Computed values

Task: estimate the r2SCAN+rVV10 result for monoclinic C4H12AgNS5 (Cc).
Answer: second-order elastic constant C46 1.8 GPa

Q: What does r2SCAN+U+rVV10 give for orthorhombic vanadium tetrafluoride (VF4) (Pbam)?
A: The NV (300 K) is 2.3e+21 cm^-3, the energy offset ΔE to the next same-spin valence band is 0.00 eV and the magnitude of the VBM offset between spin channels is 1.99 eV.

Q: What does r2SCAN+SOC give for C6H9N3OS (P21/c)?
A: The r2SCAN+SOC band gap is 3.48 eV.

Q: What does r²SCAN give for orthorhombic Ba4LaNb3O12 (Fmm2)?
A: The mean Bader effective charge QB of Ba is 1.58 e, the mean Bader effective charge QB of La is 2.03 e, the mean Bader effective charge QB of Nb is 2.60 e and the mean Bader effective charge QB of O is -1.35 e.

Q: What does HSE give for orthorhombic C4H8Br4O2Sn (Pbcn)?
A: The theoretical band gap is 3.23 eV.

Task: estimate the r2SCAN+rVV10 result for rock-salt calcium telluride (Fm-3m).
Answer: energy separation ΔE to the next valence band 0.00 eV

Q: What does r²SCAN give for Ta4Nb3Au (Pmmm)?
A: The real part of the dielectric constant at a wavelength of 633 nm is -8.9 and the imaginary part of the dielectric function at 633 nm is 21.

Q: What does r²SCAN give for Ti4Nb2Al3C3 (C2/c)?
A: The DOS(EF) is 0.38 per eV per atom.

Q: What does r2SCAN+rVV10 give for tetragonal Ga4SnSb2Se (I-42m)?
A: The Pugh's ratio B/G is 1.70, the longitudinal sound velocity is 4.18 km s⁻¹, the transverse elastic wave velocity vt is 2.40 km s⁻¹, the mean sound velocity vm is 2.66 km s⁻¹, the Debye temperature (ΘD) is 263 K and the glass limit of κ_lat is 0.55 W m-1 K-1.

Q: What does r²SCAN give for tetragonal La2Zr2O5S2 (I4/mmm)?
A: The B0 is 128 GPa.

Q: What does r2SCAN+U+rVV10 give for triclinic MnH10C8O12 (P-1)?
A: The second-order elastic constant C44 is 22.4 GPa, the second-order elastic constant C55 is 19.2 GPa, the second-order elastic constant C66 is 33.6 GPa, the second-order elastic constant C14 is -0.3 GPa, the second-order elastic constant C15 is 6.9 GPa and the second-order elastic constant C16 is -32.6 GPa.

Task: estimate the r²SCAN result for tetragonal Pd4Cu4Au (I4/mmm).
Answer: formation enthalpy -0.08 eV/atom

Q: What does HSE give for AuRhS2 (R-3m)?
A: The theoretical band gap is 1.61 eV.

Task: estimate the r²SCAN result for cubic Ce3Sn (Pm-3m).
Answer: bare conduction-electron plasma energy Ep 2.68 eV, energy of the lowest-lying plasmon 10.76 eV, −ε1/ε2 at 633 nm 0.07, αs (opaque sample) 40 %, luminous transmittance T_lum for a 10 nm thin film 21 % and ⟨ε2^inter⟩ (800–2500 nm) 47

Task: estimate the r2SCAN+U+rVV10 result for triclinic BeFe2Br8 (P1).
Answer: formation enthalpy -0.73 eV/atom

Q: What does r²SCAN give for tetragonal MnPd5Ge (P4/mmm)?
A: The Pd–Ge nearest-neighbor distance is 2.49 Å, the Mn–Pd nearest-neighbor distance is 2.78 Å and the closest Pd–Pd contact distance is 2.78 Å.